With r2SCAN with semicore states, we obtain for an O atom (bonded to 1 In and 2 Ga at 1.82 to 2.11 Å) in a-In–Ga–Zn–O with cation ratio In:Ga:Zn = 3:2:1 (quenched structure 4, no defects) (remark: such values missed their lab check; a learned potential made the glass) a quadrupole coupling C_Q of ¹⁷O of 3.65 MHz. Calculations on an O atom (bonded to 3 In; 3.13 Å from the defect) at an O vacancy holding one H (charge -1; as H on metal; the missing O was bonded to 3 In; nearest metals In at 1.9 Å, In at 2.0 Å, In at 3.4 Å, In at 3.5 Å and Zn at 3.5 Å) in amorphous In-Zn oxide (In:Zn = 5:1) with LAK on r2SCAN geometries (remark: such values missed their lab check; a learned potential made the glass; it may ionize in a larger cell; metals trap two of the electrons, and in HSE06 such forms are almost never as stable as charge +1) yield a quadrupole coupling C_Q of ¹⁷O of 4.71 MHz. Calculations on an O atom (bonded to 2 In, 1 Ga and 1 Zn; to 2 In and 1 Ga without the defect; 3.26 Å from the defect) at interstitial H (charge -1; as a hydroxyl; nearest metals In at 2.5 Å, Zn at 2.6 Å, In at 2.7 Å, In at 2.7 Å and Zn at 2.8 Å) in a-In–Ga–Zn–O with cation ratio In:Ga:Zn = 1:2:1 with LAK on r2SCAN geometries (remark: such values missed their lab check; a learned potential made the glass; it may ionize in a larger cell; metals trap two of the electrons, and in HSE06 such forms are almost never as stable as charge +1; includes a lasting rearrangement of the glass) yield a quadrupole coupling C_Q of ¹⁷O of -1.86 MHz. Calculations on an O atom (bonded to 1 In, 1 Ga and 2 Zn; 3.32 Å from the defect) at an O vacancy holding one H (charge +1; as H on metal; the missing O was bonded to 1 In and 2 Zn; nearest metals Zn at 1.9 Å, Zn at 2.0 Å, In at 2.1 Å, In at 3.3 Å and Ga at 3.4 Å) in a-In–Ga–Zn–O with cation ratio In:Ga:Zn = 3:1:2 with LAK on r2SCAN geometries (remark: such values missed their lab check; a learned potential made the glass) yield a quadrupole coupling C_Q of ¹⁷O of 1.60 MHz. With HSE06 on r2SCAN geometries, we obtain for an O atom (bonded to 3 In; 2.75 Å from the defect) (the higher in coupling of 2 such) at interstitial H (charge -1; as H on metal; nearest metals In at 2.1 Å, In at 2.2 Å, In at 2.4 Å, In at 2.5 Å and In at 3.2 Å) in amorphous-phase In$_{2}$O$_{3}$ (remark: such values missed their lab check; a learned potential made the glass; usually not the lowest form at this charge; includes a lasting rearrangement of the glass) a quadrupole coupling C_Q of ¹⁷O of 6.05 MHz. With HSE06 on r2SCAN geometries, we obtain for an O atom (bonded to 1 In and 2 Ga; 3.60 Å from the defect) at an O vacancy (charge +2; the missing O was bonded to 1 In and 2 Ga; nearest metals In at 2.0 Å, Ga at 2.3 Å, Ga at 2.5 Å, Ga at 3.5 Å and Ga at 3.7 Å) in amorphous In-Ga-Zn oxide (In:Ga:Zn = 2:3:1) (remark: such values missed their lab check; a learned potential made the glass; includes a lasting rearrangement of the glass) a quadrupole coupling C_Q of ¹⁷O of 4.60 MHz. Calculations on an O atom (bonded to 3 Ga; 3.12 Å from the defect) at interstitial H (charge -1; as H on metal; nearest metals Ga at 1.5 Å, Ga at 2.5 Å, Ga at 2.8 Å, Ga at 3.0 Å and Ga at 3.2 Å) in amorphous-phase Ga$_{2}$O$_{3}$ with HSE06 on r2SCAN geometries (remark: such values missed their lab check; a learned potential made the glass; usually not the lowest form at this charge; includes a lasting rearrangement of the glass) yield a quadrupole coupling C_Q of ¹⁷O of 4.95 MHz. Calculations on an O atom (bonded to 3 In; 3.35 Å from the defect) at an O vacancy with one H 4.1 Å away (charge -1; as H on metal; the missing O was bonded to 3 In and 1 Ga; the metals nearest to the vacant site are In at 1.6 Å, In at 1.7 Å, In at 2.5 Å, In at 3.3 Å and In at 3.4 Å) in amorphous In-Ga-Zn oxide (In:Ga:Zn = 4:1:1) with DFT (r2SCAN) (remark: such values missed their lab check; a learned potential made the glass; it may ionize in a larger cell; metals trap two of the electrons, and in HSE06 such forms are almost never as stable as charge +1) yield a quadrupole coupling C_Q of ¹⁷O of 5.24 MHz and a field-gradient asymmetry η of 0.26. With DFT (r2SCAN), we obtain for an O atom (bonded to 2 Ga and 1 Zn; 3.58 Å from the defect) at an O vacancy (charge 0; the missing O was bonded to 1 Ga and 3 Zn; nearest metals Zn at 1.6 Å, Zn at 1.6 Å, Zn at 1.9 Å, Ga at 2.2 Å and Ga at 3.2 Å) in amorphous gallium-zinc oxide (1:1 Ga:Zn) (remark: such values missed their lab check; a learned potential made the glass) a quadrupole coupling C_Q of ¹⁷O of 4.23 MHz and a field-gradient asymmetry η of 0.62. Calculations on an O atom (bonded to 2 In and 1 Ga at 1.90 to 2.11 Å) in a-In–Ga–Zn–O with cation ratio In:Ga:Zn = 3:1:1 (quenched structure 8, no defects) with LAK on r2SCAN geometries (remark: such values missed their lab check; a learned potential made the glass) yield a quadrupole coupling C_Q of ¹⁷O of 4.55 MHz. Calculations on an O atom (bonded to 1 In and 2 Ga; 3.43 Å from the defect) at an O vacancy (charge +2; the missing O was bonded to 1 In, 2 Ga and 1 Zn; nearest metals Ga at 1.9 Å, Zn at 2.2 Å, In at 2.3 Å, Ga at 2.4 Å and Ga at 3.5 Å) in amorphous In-Ga-Zn oxide (In:Ga:Zn = 1:4:1) with LAK on r2SCAN geometries (remark: such values missed their lab check; a learned potential made the glass; includes a lasting rearrangement of the glass) yield a quadrupole coupling C_Q of ¹⁷O of 4.92 MHz. Calculations on an O atom (bonded to 2 Ga and 1 Zn at 1.82 to 1.95 Å) in a-In–Ga–Zn–O with cation ratio In:Ga:Zn = 2:1:3 (quenched structure 4, no defects) with r2SCAN with semicore states (remark: such values missed their lab check; a learned potential made the glass) yield a quadrupole coupling C_Q of ¹⁷O of -5.15 MHz. Calculations on an O atom (bonded to 1 In and 3 Zn; 3.15 Å from the defect) at an O vacancy holding two H (charge +2; as one H on metal and a hydroxyl; the missing O was bonded to 2 In and 1 Zn; nearest metals Zn at 1.9 Å, In at 2.0 Å, In at 2.0 Å, In at 3.2 Å and Zn at 3.9 Å) in amorphous indium-zinc oxide (1:2 In:Zn) with DFT (r2SCAN) (remark: such values missed their lab check; a learned potential made the glass) yield a quadrupole coupling C_Q of ¹⁷O of 3.26 MHz and a field-gradient asymmetry η of 0.75. With r2SCAN with semicore states, we obtain for an O atom (bonded to 1 In and 2 Ga at 1.84 to 2.14 Å) in a-In–Ga–Zn–O with cation ratio In:Ga:Zn = 1:3:6 (quenched structure 6, no defects) (remark: such values missed their lab check; a learned potential made the glass) a quadrupole coupling C_Q of ¹⁷O of 5.20 MHz. Calculations on an O atom (bonded to 4 Zn; 3.00 Å from the defect) at interstitial H (charge +1; as a hydroxyl; nearest metals Zn at 2.2 Å, Zn at 2.3 Å, Zn at 2.5 Å, Zn at 2.7 Å and Zn at 2.7 Å) in amorphous indium-zinc oxide (1:3 In:Zn) with LAK on r2SCAN geometries (remark: such values missed their lab check; a learned potential made the glass) yield a quadrupole coupling C_Q of ¹⁷O of -1.21 MHz. With DFT (r2SCAN), we obtain for an O atom (bonded to 1 Ga and 2 Zn; 2.99 Å from the defect) at an O vacancy holding one H (charge -1; as H on metal; the missing O was bonded to 2 Ga and 1 Zn; nearest metals Ga at 1.6 Å, Zn at 1.8 Å, Ga at 3.1 Å, Zn at 3.4 Å and Ga at 3.5 Å) in amorphous Ga-Zn oxide (Ga:Zn = 2:1) (remark: such values missed their lab check; a learned potential made the glass; metals trap two of the electrons) a quadrupole coupling C_Q of ¹⁷O of 5.03 MHz and a field-gradient asymmetry η of 0.42.